[r2SCAN] Zr₂Sc₆KN₉ (No. 164), species: Fe Ti: energy released on reaction with solid Fe = 0 eV per Fe atom, first-step mass gain due to Fe uptake = 0.0 %, energy given off on taking up solid Ti = 3.13 eV per Ti atom, first-step mass gain due to Ti uptake = 7.0 %